First-principles data

According to RPBE//r²SCAN+rVV10, the reaction Hf(OiPr)4 → Hf(OiPr)3* + OiPr* (Hf(OiPr)4 = tetraisopropoxohafnium) on bare Pt(111) (1.67 nm² cell) (remark: not checked against measurements; its electronic state is in doubt) has an energy change of reaction from isolated reactants to adsorbed products of 1.72 eV.

At the r²SCAN+rVV10 level, the reaction O-H* + HfCl4 → O-HfCl3* + HCl at a full inhibitor layer of phenylphosphonic acid (bound by PhPO3H2 + OH* → PC6H5O3* + H* + H2O; 3.3 per nm²) on amorphous HfO2 with 6.7 OH per nm² (1.19 nm² cell) (remark: not checked against measurements; an unconfirmed saddle; one patch of a glass that a learned potential made) shows an apparent activation energy relative to the separated reactants of -0.02 eV, an activation energy from the adsorbed state of 1.06 eV and a transition-state energy difference between the inhibited and uninhibited surfaces (inhibited − uninhibited, each at its best site) of 1.62 eV.